DFT results

When monoclinic Hf0.5Zr0.5O2 (P21/c) alloyed with Al and P at 9.38% and 9.38% of the metal sites, respectively (zero stress, one Hf13Zr13Al3P3O64 special quasirandom structure (SQS)) is calculated with r²SCAN+rVV10, the P effective coordination number is 4.0, the d_mean(P), bond length is 1.551 Å, the O effective coordination number is 2.7 and the d_mean(O), bond length is 1.985 Å.